Simulation summary

a-In–Ga–Zn–O with cation ratio In:Ga:Zn = 1:3:6, interstitial H (charge -1; with two electrons trapped on metals); r2SCAN meta-GGA (remark: not checked against measurements; a learned potential made the glass; with the core hole its sign may differ; some sites may ionize in a larger cell; some sites include a lasting rearrangement of the glass; most sites are probably less stable than at charge +1); scatter (1σ) of the initial-state O 1s binding-energy shift among 32 sites, each averaged over the non-hydroxyl O within 4 Å of the defect, relative to the same atoms without it: 0.11 eV